DFT results

When Li_Ga–Fe_Ga in wurtzite gallium nitride (P6_3mc) (charge -1, spin 3, about Cs symmetry, nucleus: Ga with 4 N at 1.90 to 1.98 Å, 3.15 Å from the atom with the most spin, mean of 2 alike) is calculated with HSE06 (remark: a state with opposed spins is lower; not HSE06's ground state), the e²qQ/h for ⁶⁹Ga is -14.9 MHz, the EFG asymmetry parameter η is 0.44, the net spin within the atom's Voronoi cell is 0.017 electrons, the integrated s spin density inside the atomic PAW sphere is 0.004 electrons, the p-projected spin magnetization within the atom's PAW sphere is 0.008 electrons and the atomic d spin population ρd (PAW sphere) is 0.007 electrons. We ran HSE06 on Li_i–C_O in monoclinic gallium oxide (charge 0, spin 1/2, on the O site with 4 Ga at a mean 2.01 Å, about C1 symmetry, nucleus: Ga with 3 O at 1.82 to 1.94 Å, 1 C at 1.92 Å and 1 Li at 2.33 Å, 1.92 Å from the atom with the most spin) (remark: this charge is never the stable one; the sign means little, as η is near 1) and found that its e²qQ/h for ⁶⁹Ga is 38.8 MHz and its EFG asymmetry parameter η is 0.90. We ran PBEsol on HSE06 geometries on H_i–Ga_Al in θ-alumina (charge 0, spin 1/2, on the Al site with 4 O at a mean 1.77 Å, about C1 symmetry, nucleus: Ga with 4 O at 1.83 to 1.89 Å and 1 H at 1.97 Å, part of the defect, 1.97 Å from the atom with the most spin) (remark: this charge is never the stable one) and found that its e²qQ/h for ⁶⁹Ga is 14.0 MHz and its net spin within the atom's Voronoi cell is 0.035 electrons.